RPBE on r2SCAN geometries gives tin on the titanium site in titanium boride TiB<sub>2</sub> in #191 (chemical potentials bounded by the elemental phases or spontaneous vacancy formation, competing compounds not considered) (remark: not checked against measurements; may not be converged with the cell's size) a solution energy (Ti-rich, Sn from bulk Sn) of 7.50 eV and a solution energy (B-rich, Sn from bulk Sn) of 4.39 eV.
PBEsol on r2SCAN geometries predicts that germanium on the carbon site in zirconium carbide ZrC in #225 (chemical potentials bounded by the elemental phases or spontaneous vacancy formation, competing compounds not considered) (remark: not checked against measurements) has a solution energy (Zr-rich, Ge from bulk Ge) of 1.53 eV and a solution energy (C-rich, Ge from bulk Ge) of 2.50 eV.
PBEsol on r2SCAN geometries gives an extra Mg atom in amorphous SiOCN with 11% H (charge +2, Fermi level at mid-gap, mean over cells' lowest sites) (remark: not checked against measurements; the glass is a bond-switching model) a solution energy (against bulk Mg) of 0.53 eV and a solution energy (against a free Mg atom) of -1.19 eV.
DD-PBE0 on r2SCAN geometries predicts that interstitial Co in amorphous Ta<sub>2</sub>O<sub>5</sub> (charge state +1, E<sub>F</sub> at midgap, averaged over the lowest-energy site of each cell) (remark: not checked against measurements; a learned potential made the glass) has a solution energy (against a free Co atom) of -3.82 eV.
DD-PBE0 on r2SCAN geometries gives an extra Rh atom in amorphous Hf2Si2O5N2 (charge +3, Fermi level at mid-gap, mean over cells' lowest sites) (remark: not checked against measurements; a learned potential made the glass; charge or spin leaves the guest in some cells) a solution energy (against a free Rh atom) of -1.49 eV.
DFT-r2SCAN gives the titanium interstitial in iridium silicide IrSi in #62 (remark: not checked against measurements; it pushes an atom of Ir off its site) a solution energy (against bulk Ti) of 0.99 eV.
optB86b-vdW on r2SCAN geometries gives scandium on the aluminum site in vanadium aluminum carbide V<sub>2</sub>AlC in #194 (remark: not checked against measurements) a solution energy (against bulk Sc and bulk Al) of 0.90 eV.
RPBE on rescaled r2SCAN geometries predicts that the phosphorus interstitial in zirconium nitride ZrN in #225 (most stable site: P substituting for N with the N atom pushed out, P with 1 N neighbours, N atoms relaxed off their lattice sites, PH<sub>3</sub> as P source, H<sub>2</sub> released) (remark: not checked against measurements) has a solution energy (without zero-point energy) of 5.66 eV and a solution energy (with zero-point energy from r2SCAN) of 5.51 eV.